LDA predicts that the (010) surface of CoPS in P21/c (5.3 Å film) has an E_vac − E_CBM of 4.88 eV.
r2SCAN predicts that the ordered Mg₀.₂₅Zn₀.₇₅O (100) surface in #139 (6.4 Å film) has an E_vac − E_CBM of 3.30 eV.
LDA predicts that the InSbSe₃ (100) surface in #62 (10.1 Å film) has an E_vac − E_CBM of 4.86 eV.
MS1 predicts that an atomically thin sheet of Sb₂SeTe₂ in #2 (1 layer) has an E_vac − E_CBM of 4.43 eV.
PBEsol gives the GaSrSiH (112̄0) surface in #156 (8.3 Å film) an E_vac − E_CBM of 3.55 eV.
HISS+SOC gives the InKTe₂ (100) surface in #140 (8.6 Å film) an E_vac − E_CBM of 3.54 eV.
PBEsol gives the PdZrGe (010) surface in #11 (3.9 Å film) an E_vac − E_CBM of 4.39 eV.
r2SCAN predicts that the ordered Hg₀.₂Zn₀.₈S₀.₂Te₀.₈ (112̄0) surface in #160 (4.3 Å film) has an E_vac − E_CBM of 3.23 eV.
LDA gives the ordered AlAs₀.₄Sb₀.₆ (112̄0) surface in #160 (8.4 Å film) an E_vac − E_CBM of 4.27 eV.
HISS+SOC gives the silver gallium telluride (112̄0) surface in #160 (6.7 Å film) an E_vac − E_CBM of 4.54 eV.
PBEsol gives the (101̄1) surface plane of potassium trifluorostannate(II) in #148 (5.3 Å film) an E_vac − E_CBM of 1.52 eV.
r2SCAN predicts that the PbCa₂Br₆ (101̄1) surface in #162 (9.0 Å film) has an E_vac − E_CBM of 3.16 eV.
PBEsol gives a Se-on-P substitution in a sheet of AlLiP₂S₆ (1 in 8) (remark: doubtful) an E_vac − E_CBM of 5.14 eV.
HSE06 predicts that the RuPSe (010) surface in #14 (11.8 Å film) has an E_vac − E_CBM of 4.57 eV.
HSE06 gives the (100) surface of CuIrS2 in C2/m (5.8 Å film) (remark: doubtful: the cells may differ in a second way, such as a distortion that only some of them made, so their differences needn't come from the stated change) an E_vac − E_CBM of 3.08 eV.
sX-LDA gives a sheet of LiScI4 in C2/m (1 layer) an E_vac − E_CBM of 4.44 eV.
r2SCAN+D3(BJ) gives an atomically thin sheet of barium diselenite in #15 (2 layers) an E_vac − E_CBM of 2.85 eV.
PBEsol gives the (11-20) surface of MgZn4S3Te2 in R3m (4.0 Å film) an E_vac − E_CBM of 3.11 eV.
HSE06 predicts that the TlKO (010) surface in #12 (7.2 Å film) has an E_vac − E_CBM of 1.95 eV.
r2SCAN predicts that the NaK₂SbO₄ (100) surface in #82 (12.2 Å film) has an E_vac − E_CBM of 3.17 eV.
N12 gives the ordered Sr₀.₅Ca₀.₅Te₂ (100) surface in #125 (6.8 Å film) an E_vac − E_CBM of 3.65 eV.
BLYP gives the (100) surface of Sr4CaS5 in I4/mmm (8.4 Å film) an E_vac − E_CBM of 1.83 eV.
WC gives the HgCdBeTe₃ (010) surface in #8 (10.9 Å film) an E_vac − E_CBM of 3.89 eV.
r2SCAN gives neutral antisite Se on the Si sublattice in a sheet of SiSbSe₃ (30-atom cell) (remark: doubtful) an E_vac − E_CBM of 4.53 eV.
LDA predicts that an atomically thin sheet of GaYI₄ in #12 (3 layers) has an E_vac − E_CBM of 4.30 eV.
LDA predicts that the Zr₅Te₄ (001) surface in #87 (3.8 Å film) has an E_vac − E_CBM of 3.62 eV.
HSE06+D3(BJ) gives an atomically thin sheet of Sn₃VS₃Se₅ in #6 (2 layers) (remark: doubtful) an E_vac − E_CBM of 5.74 eV.
AM05 predicts that the ordered In₀.₈Ga₀.₂P₀.₈As₀.₂ (010) surface in #44 (4.1 Å film) has an E_vac − E_CBM of 3.71 eV.
LDA gives the (010) surface of CdZn3S2Se2 in Cm (7.9 Å film) an E_vac − E_CBM of 3.94 eV.
r2SCAN+D3(BJ) predicts that the RhRb₂F₆ (112̄0) surface in #164 (8.8 Å film) has an E_vac − E_CBM of 6.20 eV.
HISS gives the Zn₂MgTe₃ (110) surface in #36 (12.8 Å film) an E_vac − E_CBM of 3.03 eV.
vdW-DF-cx gives the VNaCs₂O₄ (010) surface in #11 (12.3 Å film) an E_vac − E_CBM of 1.04 eV.